First-principles data

compound  space group  method  result
tetragonal Y4Si2O7S3  I41/amd  r2SCAN  electron mass (in the ab plane) 2.0 m_e; electron mass (along c) 1.1 m_e
hexagonal Ca3SbN  P63/mmc  r2SCAN  electron mass (in the ab plane) 0.67 m_e; electron mass (along c) 0.31 m_e
β-magnesium sulfate  -  r2SCAN  electron mass (along a) 0.50 m_e; electron mass (along b) 0.51 m_e; electron mass (along c) 0.53 m_e
tetragonal SrCaCr2O8  I-4m2  r2SCAN  electron mass (in the ab plane) 1.6 m_e; electron mass (along c) 1.5 m_e
K2MnSnTe4  I-42m  r2SCAN+rVV10  electron mass (in the ab plane) 0.42 m_e; electron mass (along c) 0.47 m_e
monoclinic Mg5CdS6  C2/m  r2SCAN  electron mass (at 14° from a) 0.36 m_e; electron mass (at 14° from the normal to the ab plane) 0.37 m_e; electron mass (along b) 0.42 m_e
monoclinic RbAgZnCl4  P21/m  r2SCAN+rVV10  electron mass (at 3° from a) 0.40 m_e; electron mass (along b) 0.41 m_e; electron mass (at 3° from the normal to the ab plane) 0.45 m_e
TlFe2Br6Cl2  P-3  r2SCAN+U+rVV10  electron mass (in the ab plane) 0.70 m_e; electron mass (along c) 0.52 m_e
monoclinic I2Cl  C2  r2SCAN+rVV10  electron mass (at 2° from c) 0.67 m_e; electron mass (along b) 0.93 m_e; electron mass (at 2° from the normal to the bc plane) 6.4 m_e
weberite lead antimonate  Ima2  r2SCAN  electron mass (along b) 0.84 m_e; electron mass (along c) 0.85 m_e; electron mass (along a) 0.88 m_e
orthorhombic La5Ge3N9  Aea2  r2SCAN  electron mass (along b) 1.3 m_e; electron mass (along c) 2.9 m_e; electron mass (along a) 3.0 m_e
triclinic C15H18N4  P-1  r2SCAN+rVV10  electron mass (at 9° from [10−1]) 2.1 m_e; electron mass (at 31° from [1−10]) 12 m_e; electron mass (at 20° from [111]) 25 m_e